Simulation summary

## wurtzite AlN (P63mc), Ca on Al's site next to Mg on Al's site, charge +1, spin 3/2, about Cs symmetry, nucleus: Al with 4 N at 1.86 to 1.89 Å, 1.86 Å from the atom with the most spin, mean of 2 alike
PBEsol on HSE06 geometries results
remark: a state with opposed spins is lower; the ground state is unsure
quadrupole coupling eQVzz/h of ²⁷Al: -3.13 MHz
net spin on the atom (in its Voronoi cell): 0.001 electrons